Computed values

Within r²SCAN+rVV10//rev-vdW-DF2, bond scission in MoOI4* yielding MoOI3* + I* on hexagonal MoSi2(10-11) terminated by Si atoms (remark: this method puts whole depositions too far uphill; the surface itself rearranges) is found to have a ΔE_rxn (species adsorbed separately) of -1.12 eV.
Within PBEsol on HSE06 geometries, an oxygen–hydrogen defect pair (O_i–H_i) in silicon (charge 0, spin 1/2, about Cs symmetry) (remark: this charge is never the stable one; probably depends on the cell's size) is found to have a N↑ − N↓ summed over all H atoms of 0.05 electrons, a N↑ − N↓ summed over all O atoms of 0.01 electrons and a N↑ − N↓ summed over all Si atoms of 0.94 electrons.
Within optB88-vdW//rev-vdW-DF2, EtCp-covered Ni(111) (1.32 nm² cell) (remark: not checked against measurements; a forced packing, past saturation) is found to have an E_form per adsorbate (mean, 3.8 nm⁻², reference states CH4(g), H2(g)) of 6.13 eV.
Cu on In's site in bixbyite In2O3 (space group Ia-3) (on the 8a site with 6 O neighbours at a mean 2.18 Å) was studied in HSE06 hybrid DFT (remark: this charge state isn't settled), where its d_NN(Cu–O) at q = +1 equals 1.97 Å, its magnitude of the Cu displacement from its lattice site for defect charge +1 equals 0.09 Å, its d_NN(Cu–O) at q = -1 equals 2.05 Å and its magnitude of the Cu displacement from its lattice site for defect charge -1 equals 0.00 Å.
Within r²SCAN with HSE06 band edges, Cr on Al's site in ScAl7N8 (space group Cm) (an ordered alloy, on the 2a site with 4 N neighbours at a mean 1.91 Å) (remark: less sure for a partly filled d or f shell; the host's gap may be too narrow; this method missed its lab check) is found to have a (2+/1+) defect level above the top of the valence band of 1.01 eV, a (2+/1+) defect level below the bottom of the conduction band of 4.34 eV, a (1+/0) defect level above the top of the valence band of 2.77 eV, a (1+/0) defect level below the bottom of the conduction band of 2.58 eV, a (0/1−) defect level above the top of the valence band of 3.66 eV and a (0/1−) defect level below the bottom of the conduction band of 1.68 eV.
Within rev-vdW-DF2 on r²SCAN+rVV10 geometries, one H2O molecule in amorphous phase of Al3O3N (at one cell's lowest site, centred 2.27 Å from the nearest atom of the undisturbed glass, closest contact H to O 1.58 Å) (remark: not checked against measurements; a learned potential made the glass; for the intact gas, which may also react with the glass) is found to have a solution energy E_sol (gas-phase reference, negative = bound) of -0.52 eV.
Within r²SCAN-D4//ωB97X-D3(BJ), the gas-phase dissociative ionization e⁻ + ReF → Re + F⁺ + 2 e⁻ (remark: not checked against measurements; includes a large, rough spin-orbit shift; a ground state's spin is unsure) is found to have a thermochemical onset at 0 K of 22.26 eV.
Within r²SCAN+rVV10, a shorted capacitor of polar (Pca21) ZrO2 (001) between Zr-ended ZrN(111) electrodes (8 cation planes thick, rock-salt ZrN strained to fit the film, abrupt single-domain model, polarization counted from cubic fluorite, at the interface that the polarization points away from) (remark: not checked against measurements; the electrode is strained by up to 6.2%) is found to have an O(film)–Zr(electrode) contacts per unit interface area of 22.5 per nm², a shortest distance from a film oxygen atom to an electrode zirconium atom of 2.18 Å, an average O–Zr contact length (O in the film, Zr in the electrode) of 2.26 Å, an interfacial density of contacts between film Zr and electrode Zr atoms of 26.3 per nm², a minimum Zr–Zr contact distance across the film/electrode interface of 3.14 Å and a Zr–Zr distance averaged over contacts spanning the film–electrode interface of 3.61 Å.
Within transition-state theory on rev-vdW-DF2//r²SCAN+rVV10, the reaction HfCp2Cl2 → Hf(C5H5)2Cl* + Cl* (HfCp2Cl2 = dichlorobis(cyclopentadienyl)hafnium) at a full inhibitor layer of (dimethylamino)trimethylsilane (bound by SiMe3(NMe2) → SiC5H14N* + ½ H2; 2.0 per nm²) on clean W(110) (1.48 nm² cell, gas at 10 Pa) (remark: not checked against measurements; a product has no bond to the surface, and might desorb; its electronic state is in doubt; the inhibitors move aside, over an unknown barrier; the product can fall back, so it assumes a further step that takes 1 s; with estimated vibrations) is found to have a lg(r_net / s⁻¹) per site, competing pathways excluded, T = 150 °C of -14.7, a lg(r_net / s⁻¹) per site, competing pathways excluded, T = 250 °C of -14.7 and a lg(r_net / s⁻¹) per site, competing pathways excluded, T = 350 °C of -14.7.
Within transition-state theory on optB88-vdW//r²SCAN+rVV10, the reaction O-H* + Ru(acac)3 → O-Ru(acac)2* + Hacac (Ru(acac)3 = tris(acetylacetonato)ruthenium) on a-TiO2 (4.1 OH/nm²) (1.46 nm² cell, gas at 10 Pa) (remark: r2SCAN+rVV10 missed its lab check on sticking probabilities; a lower, reacted state exists; an upper limit; one patch of a glass that a learned potential made; the saddle covers only part of the step) is found to have a lg(r_net / s⁻¹) per site, competing pathways excluded, T = 150 °C of -2.0, a lg(r_net / s⁻¹) per site, competing pathways excluded, T = 250 °C of -0.5, a lg(r_net / s⁻¹) per site, competing pathways excluded, T = 350 °C of -1.0 and a lg(r_net / s⁻¹) per site, competing pathways excluded, T = 450 °C of -1.5.
the gas-phase dissociation Zr(OiPr)⁺ → Zr⁺ + OiPr was studied in ωB97M-V//ωB97X-D3(BJ) (remark: not checked against measurements; an atom's spin-orbit lowering may be too small), where its E_diss at 0 K equals 5.50 eV.
Within r²SCAN ΔSCF, C on O's site in monoclinic ZrO2 (space group P21/c) (charge -2, on the O site with 4 Zr at 2.15 to 2.27 Å, atom: O with 3 Zr at 2.01 to 2.19 Å, 2.6 Å from the defect) (remark: such values missed their lab check) is found to have an O 1s core-level shift relative to the same site in the perfect crystal of -0.64 eV, a ΔE_B(O 1s) relative to the perfect-crystal O site average of -0.87 eV, an O 1s initial-state CLS vs. the equivalent site in defect-free bulk of -0.56 eV and a ΔE_B(O 1s) due to final-state effects (vs. the same site in the pristine host) of -0.08 eV.
Within DD-r²SCAN, an interstitial iridium atom (Ir_i) in beta-silicon nitride (in its lowest form at each charge) (remark: not checked against measurements) is found to have a relaxation volume in charge state +1 with the Fermi level at the valence band maximum of 3.4 Å^3 and a trace of the relaxation volume tensor for q = +1, E_F at the CBM of 5.6 Å^3.
A platinum dopant on a silicon site (PtSi) in 4H-silicon carbide (4H polytype, hexagonal (h) Si site, charge -1, 3 unpaired electrons, no free-carrier scattering, averaged over directions) was studied in HSE06 (partly with r²SCAN force constants) + T-matrix and Boltzmann transport (remark: the same calculation in r2SCAN missed its lab check on dopants that give free carriers; the defect's scattering is probably a little low; leaves out scattering by the defect's spin or reorientation; from a small supercell, whose images affect the defect strongly), where its κ_L at 300 K with 1 × 10¹⁷ defects/cm³ equals 467 W/(m K), its phonon thermal conductivity at 300 K and a defect density of 1 × 10¹⁸ cm⁻³ equals 438 W/(m K), its lattice thermal conductivity κ_l (300 K, 1e19 defects/cm³) equals 327 W/(m K) and its lattice thermal conductivity κ_L (300 K, 1e20 defects/cm³) equals 142 W/(m K).
Within r2SCAN meta-GGA, polar o-ZrO2 co-doped on the cation sublattice with Y (6.25%) and Ta (6.25%) ((001) film at 0% biaxial strain, one quasi-random Zr28Y2Ta2O64 cell, single domain, axis 1 the long one and 3 along the polarization as counted from fluorite) (remark: not checked against measurements) is found to have a d33,eff of a clamped film along the film normal of -4.12 pm/V.
Within a collision-limit estimate on PBE0-D3(BJ), the gas-phase reaction Ca(thd)2 → Ca(thd) + thd (thd: 2,2,6,6-tetramethyl-3,5-heptanedionato) (remark: not checked against measurements) is found to have an upper-bound log10 k(p→∞) at 200 °C, with k in s⁻¹ of -34.7, an upper-bound log10 k(p→∞) at 300 °C, with k in s⁻¹ of -24.8 and an upper-bound log10 k(p→∞) at 400 °C, with k in s⁻¹ of -17.8.
gaseous PN (name: phosphorus mononitride) was studied in ωB97M-V//ωB97X-D3(BJ), where its P 3p weight in the excess-electron MO of the relaxed anion equals 54 %, its N 2p weight in the excess-electron MO of the relaxed anion equals 35 %, its proportion of the added electron's orbital lying outside the occupied shells of the free atoms at the optimized anion geometry equals 11 % and its root-mean-square radius of the excess electron's orbital at the optimized anion geometry equals 2.0 Å.
vacancy-compensated Sr-doped HfO2 (monoclinic, P21/c) with 3.12% Sr on cation sites and 1.56% vacancies on O sites (clamped to the polar phase's (111) plane at +1% biaxial strain, in its own lowest orientation, one quasi-random Hf31SrO63 cell) was studied in r²SCAN+rVV10, where its mean BEC of Sr equals 2.69 e, its mean BEC of Hf equals 5.13 e and its mean BEC of O equals -2.57 e.
F in place of one Cu atom 3.6 Å below the Cu(100) surface was studied in RPBE on rescaled rev-vdW-DF2 geometries (remark: the same calculation in rev-vdW-DF2 missed its lab check on pure metals), where its incorporation energy of F in place of Cu (F supplied by gaseous HF minus ½ H2, displaced atom going to crystalline Cu) equals 2.16 eV and its ΔE_seg (this site minus the equivalent site at 5.4 Å depth) equals 0.06 eV.
Within ωB97M-V//ωB97X-D3(BJ), the gas-phase dissociation WOF4(OMe2)⁺ (in loosely held pieces) → WOF3(OMe2)⁺ + F (remark: not checked against measurements) is found to have an E_diss at 0 K of 2.11 eV.
the gas-phase reaction AlCl2(OH) → AlCl2 + OH was studied in PBE0-D3(BJ) (remark: not checked against measurements), where its enthalpy of bond dissociation at 298 K equals 504.8 kJ/mol and its reaction entropy at 298 K and 1 bar equals 150 J/(mol K).
Within one-shot HSE06 on r²SCAN+rVV10 orbitals and geometries, a Pca2_1 HfO2 (100) slab in vacuum (6 cation layers) (polar axis c, with 4 H2O taken up on each face per 25 Å² cell) (remark: the same calculation in r2SCAN+rVV10 missed its lab check) is found to have a specific surface energy (mean of both faces, relative to the crystal and free H2O at 0 K) of -0.72 J/m2 and a ΔE_ads per H2O vs. the bare slab (exothermic if negative) of -0.887 eV.
the conversion of adsorbed Al(CH3)3I and adsorbed ScI2 into adsorbed Al(CH3)2I and adsorbed Sc(CH3)I2 on Al/Sc-terminated Al3Sc(111) was studied in harmonic transition-state theory on RPBE//rev-vdW-DF2 (remark: an adsorbate has partly split; the saddle is only one stage's, and another may be higher; DFT didn't follow the whole path), where its log₁₀(k_1/s⁻¹), forward step, per site with θ = 1 for each adsorbed reactant, T = 200 °C equals 8.1, its log₁₀(k_1/s⁻¹), forward step, per site with θ = 1 for each adsorbed reactant, T = 300 °C equals 8.9 and its log₁₀(k_1/s⁻¹), forward step, per site with θ = 1 for each adsorbed reactant, T = 400 °C equals 9.4.
Within HSE06 + Boltzmann transport with a constant mean free path, Nb3B4 (space group Immm) (r2SCAN structure, axes a < b < c) (remark: the same calculation in r2SCAN missed its lab check) is found to have a 295 K ordinary Hall coeff. (low field, B along a, − for electrons, + for holes) of -2.46 ×10⁻¹⁰ m³/C, an ordinary Hall effect (OHE) coefficient in a weak b-axis magnetic field at 295 K (negative for electrons) of 0.138 ×10⁻¹⁰ m³/C, a low-field ordinary Hall coefficient R_H at 295 K for B ∥ c of -1.41 ×10⁻¹⁰ m³/C and an ordinary ⟨R_H⟩ (295 K, B → 0, orientation average) of -1.24 ×10⁻¹⁰ m³/C.